| crystal | space group | system | method | remark | result |
|---|---|---|---|---|---|
| amorphous In-Ga-Zn-O (In:Ga:Zn = 1:3:2) | - | O atom (neighbours Ga at 1.92 Å (which has 4 O), Ga at 1.97 Å (4 O), In at 2.18 Å (5 O); 2.51 Å from the defect) at an O vacancy (charge +2; the missing O was bonded to 1 In and 2 Ga; nearest metals Ga at 2.3 Å, In at 2.3 Å, Ga at 2.8 Å, Ga at 3.2 Å and Ga at 3.2 Å), broadened by 1 eV, energy scale aligned to the experimental peak of ZnO | r2SCAN with half a core hole | such values missed their lab check; a learned potential made the glass | onset of the O K-edge absorption (where the cross-section reaches 0.25 Mb) 531.52 eV; centroid of the O K-edge absorption (over 528 to 548 eV) 538.77 eV; peak energy of the O K-edge absorption (1st of 5 peaks) 533.2 eV; peak energy of the O K-edge absorption (2nd of 5 peaks) 535.0 eV; peak energy of the O K-edge absorption (3rd of 5 peaks) 536.7 eV; peak energy of the O K-edge absorption (4th of 5 peaks) 540.0 eV |
| am-Ga₂O₃ | - | H atom (of a hydroxyl; nearest O at 0.983 and 1.81 Å; its O has Ga at 1.87 Å (which has 4 O), Ga at 1.98 Å (5 O)) at interstitial H (charge +1; as a hydroxyl; nearest metals Ga at 2.4 Å, Ga at 2.5 Å, Ga at 2.8 Å, Ga at 3.0 Å and Ga at 3.1 Å) | HSE06 on r2SCAN geometries | such values missed their lab check, which had only other elements; a learned potential made the glass; includes a lasting rearrangement of the glass | quadrupole coupling C_Q of ²H 0.238 MHz; field-gradient asymmetry η 0.07 |
| H₂ adsorbed at the fluorinated (10-10) face of wurtzite ZnO, 11.9 F per square nanometre | - | 0.75 intact molecules per nm² | ωB97M-V//r2SCAN+rVV10 | not checked against measurements; the surface is metastable, as it has a lower form | adsorption energy (negative if bound) -0.10 eV |
| α-quartz SiO2 | P3221 | Mg on Si's site next to a vacancy of O, net spin 1 μB at charge +1 and 0 μB at charge 0 | HISS | - | mass-weighted displacement ΔQ between the charge states (+1/0) 2.56 amu^½ Å; largest displacement of an atom between the charge states (+1/0) 0.24 Å |
| non-crystalline In-Zn oxide of metal composition In:Zn = 5:1 | - | Zn atom (bonded to 4 O at 1.95 to 2.05 Å), defect-free, melt-quenched sample 7 | r²SCAN | such values missed their lab check; a learned potential made the glass | quadrupole coupling C_Q of ⁶⁷Zn 20.9 MHz; field-gradient asymmetry η 0.18 |
| cubic copper (Cu) | Fm-3m, No. 225 | (100) cleavage with Te replacing Cu atoms at the fracture plane, Te coverage 3.92 atoms nm⁻² or 1 per 4 primitive 1×1 cells, no net cell charge, cleavage through a 1.79 Å interlayer gap | r²SCAN | - | traction (at a rigid opening of 2.2 Å) 3.14 GPa |
| diamond cubic silicon | Fd-3m, No. 227 | Li–Au complex (Liᵢ–Au_Si), lowest-energy structure taken separately for each charge | HSE06 | the spin is unsure | lowest principal value of the elastic dipole (positive if it expands the crystal) (charge 0) 2.8 eV; middle principal value of the elastic dipole (positive if it expands the crystal) (charge 0) 2.8 eV; highest principal value of the elastic dipole (positive if it expands the crystal) (charge 0) 10.9 eV |
| trigonal yttrium oxyfluoride | - | Gd atom occupying an Y lattice site (GdY) | HSE06 | the carriers may be the host's own; a further charge may be stable | highest stable charge 0.00 e |
| Ag interstitial in a-Si₃N₄ | - | in the +1 charge state, mean over the most stable site of each cell | r²SCAN | this method missed its lab check; a learned potential made the glass; the guest binds to a flaw of the glass in some cells | distance from Ag to its nearest atom 2.24 Å |
| product complex of the gas-phase ligand exchange RhF6 + SiH3N(CH3)2 → Rh(N(CH3)2)F5 + SiH3F | - | S = 3/2 | ωB97M-V//ωB97X-D3(BJ) | not checked against measurements | enthalpy at 298 K relative to the separated reactants -380.3 kJ/mol |
| gas-phase dissociative electron attachment e⁻ + NbF4(NHMe) → NbF4 + NHMe⁻ | - | - | CCSD(T)//ωB97X-D3(BJ) | not checked against measurements | thermochemical threshold energy at 0 K 2.99 eV |
| surface reaction SiH₂F_ads → SiH₂_ads + F_ads on NiSi(010) terminated by both Ni and Si atoms (axis convention b < a < c) | - | - | harmonic transition-state theory on r2SCAN+rVV10//rev-vdW-DF2 | the same calculation in rev-vdW-DF2 missed its lab check on barriers; a bond is so stretched that an adsorbate may be little more than its pieces | log10 of the forward rate constant in s⁻¹ (200 °C) 8.6; log10 of the forward rate constant in s⁻¹ (300 °C) 9.3; log10 of the forward rate constant in s⁻¹ (400 °C) 9.8 |